{"compound": "AgFeSe2O6", "space_group": "Pna21", "method": "r²SCAN+U and HSE06", "strongest infrared line [cm-1]": 650, "strongest infrared line's intensity [km/mol]": 1645, "total infrared intensity [km/mol]": 7328, "highest polar longitudinal frequency [cm-1]": 821}
{"compound": "Mg2Mn2Ta2O9", "space_group": "P-3c1", "method": "r²SCAN+U and HSE06", "strongest infrared line [cm-1]": 609, "strongest infrared line's intensity [km/mol]": 2551, "total infrared intensity [km/mol]": 12906, "highest polar longitudinal frequency [cm-1]": 794}
{"compound": "AlAuS2", "space_group": "R-3m", "method": "r2SCAN", "strongest infrared line [cm-1]": 351, "strongest infrared line's intensity [km/mol]": 1215, "total infrared intensity [km/mol]": 1656, "highest polar longitudinal frequency [cm-1]": 504}
{"compound": "cubic PbCsCl3", "space_group": "Pm-3m", "method": "r²SCAN+rVV10 and r²SCAN", "strongest infrared line [cm-1]": 142, "strongest infrared line's intensity [km/mol]": 1361, "total infrared intensity [km/mol]": 1501, "highest polar longitudinal frequency [cm-1]": 241}
{"compound": "MoCrF6", "space_group": "R-3", "method": "r²SCAN+U and HSE06", "strongest infrared line [cm-1]": 514, "strongest infrared line's intensity [km/mol]": 1702, "total infrared intensity [km/mol]": 3109, "highest polar longitudinal frequency [cm-1]": 681}
{"compound": "Ga2Te2Se", "space_group": "Cc", "method": "r²SCAN+rVV10 and r²SCAN", "strongest infrared line [cm-1]": 190, "strongest infrared line's intensity [km/mol]": 223, "total infrared intensity [km/mol]": 931, "highest polar longitudinal frequency [cm-1]": 251}
{"compound": "ThV2O7·2H2O", "space_group": "P-1", "method": "r2SCAN", "strongest infrared line [cm-1]": 742, "strongest infrared line's intensity [km/mol]": 2980, "total infrared intensity [km/mol]": 20410, "highest polar longitudinal frequency [cm-1]": 3707}
{"compound": "MnP2O7", "space_group": "P-1", "method": "r²SCAN+U and HSE06", "strongest infrared line [cm-1]": 1006, "strongest infrared line's intensity [km/mol]": 3095, "total infrared intensity [km/mol]": 13715, "highest polar longitudinal frequency [cm-1]": 1238}
{"compound": "In2BaO4", "space_group": "P21/m", "method": "r2SCAN", "strongest infrared line [cm-1]": 338, "strongest infrared line's intensity [km/mol]": 1249, "total infrared intensity [km/mol]": 4511, "highest polar longitudinal frequency [cm-1]": 550}
{"compound": "IrIn2BiO8", "space_group": "Cmmm", "method": "r²SCAN and PBEsol+U", "strongest infrared line [cm-1]": 552, "strongest infrared line's intensity [km/mol]": 2930, "total infrared intensity [km/mol]": 10757, "highest polar longitudinal frequency [cm-1]": 675}
{"compound": "SnMnTeO6", "space_group": "P321", "method": "r²SCAN+U and HSE06", "strongest infrared line [cm-1]": 462, "strongest infrared line's intensity [km/mol]": 993, "total infrared intensity [km/mol]": 6014, "highest polar longitudinal frequency [cm-1]": 763}
{"compound": "GaAgP2S6", "space_group": "C2", "method": "r²SCAN+rVV10 and r²SCAN", "strongest infrared line [cm-1]": 553, "strongest infrared line's intensity [km/mol]": 779, "total infrared intensity [km/mol]": 3438, "highest polar longitudinal frequency [cm-1]": 582}
{"compound": "AlInCu2Se4", "space_group": "I-42m", "method": "r2SCAN", "strongest infrared line [cm-1]": 328, "strongest infrared line's intensity [km/mol]": 697, "total infrared intensity [km/mol]": 1502, "highest polar longitudinal frequency [cm-1]": 378}
{"compound": "Zn2CdSe3", "space_group": "Cc", "method": "r²SCAN+rVV10 and r²SCAN", "strongest infrared line [cm-1]": 201, "strongest infrared line's intensity [km/mol]": 197, "total infrared intensity [km/mol]": 1010, "highest polar longitudinal frequency [cm-1]": 243}
{"compound": "PdSrF5", "space_group": "C2/c", "method": "r²SCAN and HSE06", "strongest infrared line [cm-1]": 564, "strongest infrared line's intensity [km/mol]": 594, "total infrared intensity [km/mol]": 1894, "highest polar longitudinal frequency [cm-1]": 655}
{"compound": "PbS", "space_group": "Pnma", "method": "r²SCAN+rVV10 and r²SCAN", "strongest infrared line [cm-1]": 99, "strongest infrared line's intensity [km/mol]": 637, "total infrared intensity [km/mol]": 1536, "highest polar longitudinal frequency [cm-1]": 259, "measured": "PbS (Fm-3m): zone-centre LO phonon 204.8 cm⁻¹ (300 K)"}
{"compound": "Li2C2O4", "space_group": "P21/c", "method": "r2SCAN", "strongest infrared line [cm-1]": 1654, "strongest infrared line's intensity [km/mol]": 1868, "total infrared intensity [km/mol]": 4156, "highest polar longitudinal frequency [cm-1]": 1785}
{"compound": "BiCs3Se3", "space_group": "P213", "method": "r²SCAN+rVV10 and r²SCAN", "strongest infrared line [cm-1]": 175, "strongest infrared line's intensity [km/mol]": 226, "total infrared intensity [km/mol]": 595, "highest polar longitudinal frequency [cm-1]": 198}
{"compound": "Ti2VO4", "space_group": "Fdd2", "method": "r²SCAN+U and HSE06", "strongest infrared line [cm-1]": 528, "strongest infrared line's intensity [km/mol]": 1148, "total infrared intensity [km/mol]": 6442, "highest polar longitudinal frequency [cm-1]": 727}
{"compound": "HfMnCa2O6", "space_group": "P21/c", "method": "r²SCAN+U and HSE06", "strongest infrared line [cm-1]": 550, "strongest infrared line's intensity [km/mol]": 1585, "total infrared intensity [km/mol]": 12767, "highest polar longitudinal frequency [cm-1]": 766}
{"compound": "GeMoO4", "space_group": "I41md", "method": "r²SCAN+U and HSE06", "strongest infrared line [cm-1]": 470, "strongest infrared line's intensity [km/mol]": 1746, "total infrared intensity [km/mol]": 6977, "highest polar longitudinal frequency [cm-1]": 769}
{"compound": "Li2SrTa2O7", "space_group": "I4/mmm", "method": "r2SCAN", "strongest infrared line [cm-1]": 599, "strongest infrared line's intensity [km/mol]": 4400, "total infrared intensity [km/mol]": 16379, "highest polar longitudinal frequency [cm-1]": 838}
{"compound": "Be2Na4K2O5", "space_group": "P42/mnm", "method": "r2SCAN", "strongest infrared line [cm-1]": 926, "strongest infrared line's intensity [km/mol]": 1411, "total infrared intensity [km/mol]": 5195, "highest polar longitudinal frequency [cm-1]": 1012}
{"compound": "Cu2Ba3Rb2Sb2S10", "space_group": "C2/m", "method": "r²SCAN+rVV10 and r²SCAN", "strongest infrared line [cm-1]": 316, "strongest infrared line's intensity [km/mol]": 649, "total infrared intensity [km/mol]": 3791, "highest polar longitudinal frequency [cm-1]": 414}
{"compound": "LaF3", "space_group": "P63/mmc", "method": "r2SCAN", "strongest infrared line [cm-1]": 149, "strongest infrared line's intensity [km/mol]": 643, "total infrared intensity [km/mol]": 1320, "highest polar longitudinal frequency [cm-1]": 462}
{"compound": "In2Ba2O5", "space_group": "C2/m", "method": "r2SCAN", "strongest infrared line [cm-1]": 547, "strongest infrared line's intensity [km/mol]": 909, "total infrared intensity [km/mol]": 5896, "highest polar longitudinal frequency [cm-1]": 633}
{"compound": "ZnNd2BaO5", "space_group": "I4/mcm", "method": "r2SCAN", "strongest infrared line [cm-1]": 181, "strongest infrared line's intensity [km/mol]": 1637, "total infrared intensity [km/mol]": 6991, "highest polar longitudinal frequency [cm-1]": 657}
{"compound": "RuGaO4", "space_group": "P21/c", "method": "r²SCAN and PBEsol+U", "strongest infrared line [cm-1]": 572, "strongest infrared line's intensity [km/mol]": 2075, "total infrared intensity [km/mol]": 10339, "highest polar longitudinal frequency [cm-1]": 729}
{"compound": "NiSeO3", "space_group": "Pnma", "method": "r²SCAN+U and HSE06", "strongest infrared line [cm-1]": 647, "strongest infrared line's intensity [km/mol]": 660, "total infrared intensity [km/mol]": 2799, "highest polar longitudinal frequency [cm-1]": 796}
{"compound": "Bi2O2Se", "space_group": "I4/mmm", "method": "r2SCAN", "strongest infrared line [cm-1]": 258, "strongest infrared line's intensity [km/mol]": 3427, "total infrared intensity [km/mol]": 7281, "highest polar longitudinal frequency [cm-1]": 513}
{"compound": "Ba2WN3", "space_group": "P-1", "method": "r2SCAN", "strongest infrared line [cm-1]": 750, "strongest infrared line's intensity [km/mol]": 1853, "total infrared intensity [km/mol]": 4656, "highest polar longitudinal frequency [cm-1]": 882}
{"compound": "CrNb3(PO4)6", "space_group": "R3", "method": "r²SCAN+U and HSE06", "strongest infrared line [cm-1]": 913, "strongest infrared line's intensity [km/mol]": 15125, "total infrared intensity [km/mol]": 54439, "highest polar longitudinal frequency [cm-1]": 1298}